| Compound | Symmetry | System | experiment | Functional | Remark | Result |
|---|---|---|---|---|---|---|
| CrPdNi6 | P4/mmm | - | - | r2SCAN meta-GGA | - | density of electronic states g(E) within roughly 0.4 eV on either side of the Fermi level 1.164 states/eV per atom; DOS spin polarization near EF -41.90 %; largest on-site spin moment 2.669 μ_B |
| SrAs4O6Br2 | I4/mmm | - | - | BEEF-vdW | - | density of electronic states g(E) within roughly 0.4 eV on either side of the Fermi level 0.125 states/eV per atom |
| Be3Hg5S7Se | P3m1 | - | - | MS2 | - | calculated VBM–CBM gap 0.00 eV |
| trigonal Cd3 S2 Te4 Zn3 | P3m1 | - | - | GGA-PBEsol | - | heat of formation -0.42 eV/atom |
| monoclinic Be1 Cu1 Ga1 Te3 | Cc | - | - | MACE-MPA-0+D3(BJ) (machine-learned potential) | - | heat of formation -0.23 eV/atom |
| orthorhombic Co2 Fe2 Mn1 Pt1 | Cmmm | - | - | GAM | doubtful: the cells may differ in a second way, such as a distortion that only some of them made, so their differences needn't come from the stated change | density of electronic states g(E) within roughly 0.2 eV on either side of the Fermi level 0.540 states/eV per atom; DOS spin polarization near EF -45.42 %; largest on-site spin moment 3.647 μ_B |
| Sc3GaAl2N6 | Cm | +1.6% uniaxial strain along [001] | - | BLYP | - | me* 0.85 m_e |
| tetragonal Ir1 O4 Sr2 | I4/mmm | - | a = 3.89, c = 12.92 Å (K2MgF4 type) | r2SCAN meta-GGA | - | lattice parameter along the a axis 3.913 Å; unit-cell parameter c 12.66 Å; theoretical density 7.394 g/cm^3; ⟨dNN⟩ 2.118 Å |